First-principles data

1. half-Heusler hafnium nickel tin, substitutional As on the Sn site: r2SCAN with HSE06 band edges (remark: further charges may be stable) transition level above valence band (+1/0) 0.45 eV, transition level below conduction band (+1/0) 0.01 eV
2. tetragonal lithium calcium germanate in I-42m, #121, H interstitial: HSE06 transition level above valence band (+1/-1) 4.42 eV, transition level below conduction band (+1/-1) 1.75 eV
3. cubic indium(III) oxide, F interstitial neighboring substitutional Mo on the In site: HSE06 transition level above valence band (+1/0) 2.56 eV, transition level below conduction band (+1/0) 0.05 eV
4. monoclinic Ba6Sc2Al4O15 in P2/c, #13, O vacancy, at (x, y, z) = (0.32, 0.18, 0.69), Wyckoff 4g: r2SCAN with HSE06 band edges (remark: further charges may be stable) transition level above valence band (+2/0) 3.52 eV, transition level below conduction band (+2/0) 1.85 eV, transition level above valence band (0/-1) 4.92 eV, transition level below conduction band (0/-1) 0.45 eV, transition level above valence band (-1/-2) 5.16 eV, transition level below conduction band (-1/-2) 0.21 eV
5. 4H-SiC in P63mc, Ti on Si's site: HSE06 transition level above valence band (0/-1) 3.02 eV, transition level below conduction band (0/-1) 0.12 eV; vs lab value: SiC (4H, P63mc): defect level below the conduction band = 0.16 eV (for Ti, acceptor)
6. beta-gallium nitride, substitutional Si on the Ga site: r2SCAN with HSE06 band edges transition level above valence band (+1/0) 2.98 eV, transition level below conduction band (+1/0) 0.02 eV; vs lab value: GaN (P63mc): defect level below the conduction band = 30.19 meV (for Si, donor); GaN (wurtzite, P63mc): defect level below the conduction band = 29.5 meV (for Si, 4.2 K, neutral donor binding energy, two-electron satellite magneto-luminescence)
7. trigonal tellurium, H interstitial: r2SCAN+rVV10 with HSE06 band edges (remark: further charges may be stable) transition level above valence band (+1/-1) 0.47 eV, transition level below conduction band (+1/-1) 0.13 eV
8. luzonite-type InGa3As4, substitutional Mg on the Ga site: HSE06 transition level above valence band (0/-1) 0.03 eV, transition level below conduction band (0/-1) 0.97 eV
9. Ag2CdSnSeS3 in Cm, Sr on Ag's site: r2SCAN+rVV10 with HSE06 band edges transition level above valence band (+1/0) 1.11 eV, transition level below conduction band (+1/0) 0.02 eV
10. SiSeS in C2/m, F on S's site: HSE06 transition level above valence band (+1/0) 1.23 eV, transition level below conduction band (+1/0) 1.91 eV, transition level above valence band (0/-1) 2.13 eV, transition level below conduction band (0/-1) 1.01 eV
11. monoclinic HZO in Pc, #7, substitutional Y on the Hf site neighboring substitutional Y on the Hf site, ordered alloy structure: PBE0 (remark: the host may rearrange around Y_Hf–Y_Hf(+1)) transition level above valence band (+1/0) 0.89 eV
12. Bi3AsTe6 in R3m, Te vacancy, site 3a at 0 0 0.7: DD-RSH-CAM (remark: further charges may be stable) transition level above valence band (+2/0) 0.44 eV, transition level below conduction band (+2/0) 0.07 eV